Crystal, Space group, System, Theory, Lowest optical phonon frequency at Γ (imaginary shown as negative) [cm^-1]
monoclinic Ba2TeO5, "C2/c, no. 15", -, SevenNet-0 (machine-learned potential), 35.62
α-beryllium chloride, -, "+2% biaxial strain parallel to (100), zero out-of-plane strain", r²SCAN+D3(BJ), 71.57